At the DFT-r2SCAN level, BiSbO$_3$ [No. 33] (uniaxial ε_[100] = +3%, ε$_⊥$ = 0) shows an E$_{strained}$ − E$_{unstrained}$ of 4.060 meV/atom and a stress along the uniaxial loading direction (positive for tension) of 2.465 GPa. According to MS2, CaAu$_2$In [No. 123] has a N(E) within ~0.2 eV of E$_F$ of 0.362 states/eV per atom and a Fermi-surface average of v$_F$ of 9.156 10⁵ m/s. At the MVS level, LiCuSc$_2$S$_4$ [No. 121] (fixed LiCuSc$_2$Se$_4$ cell) shows a computed bandgap energy of 1.9 eV. According to DFT (LDA), LaPtSbO$_6$ [No. 149] (-1.6% (0001) biaxial strain) has a computed lowest direct bandgap of 2.695 eV. At the DFT-PBEsol level, HfGeS$_2$ [No. 166] (fixed HfSnS$_2$ cell) shows a minimum optical phonon frequency ω$_{min}$ at the Γ point (imaginary modes negative) of -35.00 cm-1. According to optB88-vdW, Ta$_2$Tl [No. 139] has a formation enthalpy of 0.4 eV atom⁻¹. According to r2SCAN+SOC, Pt$_2$PdAl [No. 127] has a N(E) within ~0.4 eV of E$_F$ of 0.550 states/eV per atom. At the TM level, Ca$_2$HgNSb [No. 123] shows a N(E) within ~0.2 eV of E$_F$ of 0.265 states/eV per atom.